When triclinic TiMoWSnS8 (space group P-1, #2) is calculated with PET-MAD-S 1.6 (machine-learned potential), the shear modulus (Hill average) is 29.59 GPa, the Young's modulus (Hill average) is 72.61 GPa, the highest zone-centre vibration of the computed cell is 393.9 cm⁻¹, the Poisson's ratio (Hill average) is 0.227, the longitudinal speed of sound in a polycrystal is 4.203 km/s and the transverse speed of sound in a polycrystal is 2.498 km/s.